At the r²SCAN level, a (021) slab of Zr₃P (Pnma) shows a specific surface energy of 1.9 J/m^2.
According to r²SCAN, a (111) slab of Ta₄Ga₂N (P4/mmm) has a specific surface energy of 1.9 J/m^2.
According to r²SCAN, a (110) slab of Er₂RuIr (P4/mmm) has a specific surface energy of 1.8 J/m^2.
At the r²SCAN level, a (213̄0) slab of YMgIr (P6̄2m) shows a specific surface energy of 1.3 J/m^2.